Computed values

SevenNet-0 (machine-learned potential) gives Co2Ni2Cu3 (R-3m) a polycrystalline shear modulus in the Voigt-Reuss-Hill approximation of 52.01 GPa, a modulus of elasticity (Hill average) of 142.9 GPa, a second-order elastic constant C11 of 292.6 GPa, a second-order elastic constant C12 of 166.8 GPa, a second-order elastic constant C13 of 125.1 GPa and a second-order elastic constant C33 of 279.8 GPa.
DFT-r2SCAN gives a neutral La interstitial in La2Rh2Au (P4/mbm) (30-atom cell, from the pure elements) an E_f of 1.9 eV.
PET-OMat-S (machine-learned potential) predicts that Bi substituting for Ga in D03 Fe3Ga (Fm-3m) (1 in 8) has a ΔE_sub of 2.3 eV.
DFT-HSE06 gives the (11-20) surface of PtNi2Cu3 (P-6m2) (3.9 Å film) a DOS within ~0.2 eV of EF of 0.287 states/eV per atom, a spin polarisation near the Fermi level of 0.64 % and a maximum atom-resolved spin moment of 1.063 Bohr magnetons.
RS-DDH gives Cd4Sn5GeO16 (P-1) a calculated maximum gap around the Fermi energy of 3.393 eV and a calculated E_LUMO − E_HOMO of 3.393 eV.
DFT-PBEsol gives Mn4FeNi5 (P4/mmm) (remark: without LO-TO splitting) a highest phonon wavenumber at q = 0 (without LO–TO splitting) of 273 cm⁻¹.
DFT-PBEsol gives a Sb-for-S substitution (site 2 of 2) in Cr2MnGeS6 (R3) (on 1 of 18 sublattice sites) an a of 6.033 Å, a lattice parameter c of 16.05 Å, an avg. dopant–NN distance (4 neighbors) of 2.614 Å and a per-atom volume change ΔV/V0 of 4.107 %.
In the lab, bulk PbS (rocksalt, Fm-3m) shows a smallest direct gap of 0.41 eV (300 K, direct). DFT-HSE06 gives lead(II) sulfide (11-20) (P63/mmc) (t_film = 12.2 Å) a calculated Eg^dir of 1.251 eV.
BEEF-vdW gives Ag4HfSc5 (P4/mmm) a calculated band-gap energy of 0.0 eV.
DFT-r2SCAN predicts that CdHg2Se3 (Cc) has an a of 7.552 Å, a lattice parameter b of 13.08 Å, a lattice parameter c of 7.558 Å, a mass per unit volume of 7.084 g cm⁻³, an average nearest-neighbour interatomic distance of 2.663 Å and a ∠(a, c) of the conventional cell of 109.5 °.
DFT-r2SCAN gives the (100) surface of Fe2Pd8Sb (C2/m) (13.3 Å film) a calculated band-gap energy of 0.0 eV.
PBEsol+DMFT gives Pd2Pt3Co5 (P4/mmm) a maximum long-time d-shell magnetic moment in the paramagnetic phase of 1.841 Bohr magnetons and a maximum instantaneous local moment of a d shell of 1.961 Bohr magnetons.
DFT-PBEsol predicts that AcBaO2I (I4mm) has a second-order elastic constant C44 of 10.73 GPa, a Voigt-Reuss-Hill Poisson ratio ν_VRH of 0.273, an isotropic aggregate VP of 3.019 km/s, a polycrystalline shear wave velocity of 1.687 km/s and a Debye temperature from elastic wave velocities of 188.3 K.
DFT-r2SCAN predicts that the (010) surface of W4Mo2C3 (Cm) (4.5 Å film) has a DOS within ~0.2 eV of EF of 0.771 states/eV per atom.
DFT-PBEsol predicts that Zn2Ge2P3As (C2) has an atomic volume of 20 Å^3/atom.
DFT-HSE06 gives Sn2Ir (311) (Fm-3m) (t_film = 3.8 Å) a DOS within ~0.2 eV of EF of 0.479 states/eV per atom.
DFT-r2SCAN predicts that Mn substituting for Si in FeSi2 (P4/mmm) (1 in 16) has a DOS within ~0.4 eV of EF of 0.277 states/eV per atom, a spin polarisation near the Fermi level of 22.64 %, a net magnetic moment of the simulation cell (spin only) of 4.381 Bohr magnetons and a maximum atom-resolved spin moment of 3.575 Bohr magnetons.
DFT-PBEsol gives a neutral Si vacancy in Ca2Ir3Si (R-3m) (24-atom cell) a DOS within ~0.4 eV of EF of 0.708 states/eV per atom.
DFT-r2SCAN predicts that Zn2CdS2Se (10-10) (P63mc) (t_film = 6.8 Å) has an ionization potential (IP) of 6.0 eV.
GAM predicts that La3NiInS7 (P63) (remark: not the ground state) has a maximum atom-resolved spin moment of 1.209 Bohr magnetons.
DFT-HSE06 predicts that Ag2Zr (100) (I4/mmm) (t_film = 5.3 Å) (remark: doubtful: it includes the strain energy of another functional's geometry) has a surface energy σ of 1.5 J/m^2.
DFT (LDA) predicts that Sn2V (0001) (P6422) (t_film = 4.9 Å) (remark: doubtful: it includes the strain energy of another functional's geometry) has a surface energy σ of 1.1 J/m^2.
optPBE-vdW gives a neutral Ni-on-Cu antisite defect (next to 12 Cu and 1 Ni) in Cu4Ag2Ni (I4mm) (pure-element reservoirs, 35-atom supercell) (remark: doubtful: it includes the strain energy of another functional's geometry) an E_f of 0.0 eV.
DFT (LDA) gives InNb5 (P4/mmm) a DOS within ~0.2 eV of EF of 0.802 states/eV per atom.